[r2SCAN+rVV10//rev-vdW-DF2] the reaction cyclo[C(CHC)CHCHCHCH]* → CHCHCHCHCCHC* on Ru(10-11) (remark: the same calculation in rev-vdW-DF2 missed its lab check): activation energy from the adsorbed reactant = 0.84 eV